Calculations on indium monoiodide (space group Pm-3m, cubic) with DFT-PBE yield a harmonic mean of the directional hole effective masses of 0.264 m_0, a Voigt–Reuss–Hill shear modulus of 6.13 GPa, a Young's modulus (Voigt–Reuss–Hill average) of 16.47 GPa, an elastic constant C$_{11}$ of 30.83 GPa and an elastic constant C$_{12}$ of 11.08 GPa.
Calculations on SnSiO4 (space group Pc) with GLLB-SC (remark: doubtful) yield a harmonic mean of the directional hole effective masses of 5.917 m_0.
With DFT-PBE, we obtain for SSe$_{5}$Sn$_{3}$ (space group P3m1, trigonal) a harmonic mean of the directional hole effective masses of 0.602 m_0.
With DFT-r2SCAN, we obtain for CdSe$_{2}$Zn (space group P3m1, trigonal) a harmonic mean of the directional hole effective masses of 0.315 m_0.